First-principles data

Q: What does PBEsol give for BaCaPCl (space group No. 160)?
A: The Debye temperature from elastic wave velocities is 235.6 K.

Q: What does PBEsol give for Ti3V2N4 (space group No. 12) (pressure: 4 GPa)?
A: The Debye temperature from elastic wave velocities is 843.3 K.

Q: What does r2SCAN give for Rb2Li2ZrTe4 (space group C222)?
A: The Debye temperature from elastic wave velocities is 140.1 K.

Task: estimate the PBEsol result for CuGa2PS2 (space group No. 119).
Answer: Debye temperature from elastic wave velocities 383.5 K

Task: estimate the rVV10 result for Tl4SSe (space group C2/m).
Answer: Debye temperature from elastic wave velocities 115.7 K

Task: estimate the r2SCAN result for CaYCo2Ga (space group No. 44).
Answer: Debye temperature from elastic wave velocities 313.3 K

Task: estimate the r2SCAN result for BaPd3Ge (space group Imma).
Answer: Debye temperature from elastic wave velocities 221.3 K

Q: What does PBEsol give for Lu6CN2 (space group No. 12)?
A: The Debye temperature from elastic wave velocities is 280.5 K.

Q: What does PET-OMat-S (machine-learned potential) give for GdCoGe3 (space group No. 31)?
A: The Debye temperature from elastic wave velocities is 314.9 K.

Task: estimate the r2SCAN result for chromium heminitride (Cr2N) (space group No. 60).
Answer: Debye temperature from elastic wave velocities 681.1 K

Task: estimate the r2SCAN result for MgHg2ZnTe4 (space group No. 115).
Answer: Debye temperature from elastic wave velocities 163.9 K

Q: What does PBEsol give for Mg3SeTe2 (space group No. 164)?
A: The Debye temperature from elastic wave velocities is 315.0 K and the harmonic mean of the directional hole effective masses is 0.316 m0.

Q: What does PBEsol give for Au2Ag6As (space group No. 71)?
A: The Debye temperature from elastic wave velocities is 202.1 K.

Task: estimate the PBEsol result for YTaN2O (space group No. 14).
Answer: Debye temperature from elastic wave velocities 489.2 K

Task: estimate the PBEsol result for WMo2Ni (space group No. 123).
Answer: Debye temperature from elastic wave velocities 360.1 K

Q: What does r2SCAN give for aluminium(II) oxide (AlO) (space group No. 92) (lattice parameters set to GaO values)?
A: The Debye temperature from elastic wave velocities is 593.9 K.

Task: estimate the MACE-MPA-0 (machine-learned potential) result for InAl3P2Sb2 (space group No. 35).
Answer: Debye temperature from elastic wave velocities 306.3 K

Q: What does PBEsol give for PdAuSn2 (space group No. 164) (pressure: 2 GPa)?
A: The Debye temperature from elastic wave velocities is 201.0 K.

Task: estimate the r2SCAN result for La4NbAs2Te (space group No. 10).
Answer: Debye temperature from elastic wave velocities 215.8 K

Q: What does PBEsol give for In5PAs3Sb (space group No. 44)?
A: The Debye temperature from elastic wave velocities is 233.6 K.

Task: estimate the LDA result for TiFe2Si3 (space group No. 65).
Answer: Debye temperature from elastic wave velocities 581.9 K

Q: What does r2SCAN give for Mg2SbN3 (space group No. 15)?
A: The Debye temperature from elastic wave velocities is 560.6 K.

Q: What does r2SCAN give for MnCr2Co5 (space group No. 65)?
A: The Debye temperature from elastic wave velocities is 665.7 K.

Task: estimate the r2SCAN result for ordered Sc0.2Al0.8N (space group No. 44).
Answer: Debye temperature from elastic wave velocities 810.9 K

Task: estimate the PBEsol result for ordered Ge0.25Si0.75 (space group No. 115).
Answer: Debye temperature from elastic wave velocities 520.5 K

Task: estimate the r2SCAN result for Ti5Ru6Al (space group No. 71).
Answer: Debye temperature from elastic wave velocities 509.1 K

Task: estimate the PBEsol result for zinc metasilicate (ZnSiO3) (space group No. 161).
Answer: Debye temperature from elastic wave velocities 832.3 K

Task: estimate the PBEsol result for Ag2AuGa4 (space group No. 12).
Answer: Debye temperature from elastic wave velocities 161.1 K

Task: estimate the HSE06 result for LaRhH6 (space group No. 166).
Answer: Debye temperature from elastic wave velocities 453.8 K

Task: estimate the r2SCAN result for Mg3Al2O6 (space group No. 160).
Answer: Debye temperature from elastic wave velocities 658.8 K

Q: What does r2SCAN give for KRb5Cu2Br4 (space group C2/m) (on the lattice of KRb5Au2Br4)?
A: The Debye temperature from elastic wave velocities is 137.5 K.

Q: What does r2SCAN give for Pb3SnS4 (space group Cmmm) (on the lattice of Pb3SnSe4)?
A: The Debye temperature from elastic wave velocities is 220.3 K.